First-principles data

| formula | space group | case | theory | remark | result |
|---|---|---|---|---|---|
| YSc2AlN4 | #160 | neutral vacant Sc site (site 2 of 2), 32-atom cell, from the pure elements | DFT-LDA | - | defect formation enthalpy ΔHf 10.33 eV |
| Pb2BiSb3O6S6 | #1 | - | MACE-MPA-0 (machine-learned potential) | doubtful: it relaxed to a cell whose proportions differ from the given one's by over 8% | arithmetic mean of the Voigt and Reuss shear moduli 15.95 GPa; modulus of elasticity (Hill average) 41.10 GPa; highest zone-center phonon frequency of the computed cell 602.9 cm⁻¹; Poisson's ratio νH in the Hill approximation 0.289; longitudinal wave velocity of the polycrystalline aggregate 3.102 km s⁻¹; isotropic aggregate VS 1.691 km s⁻¹ |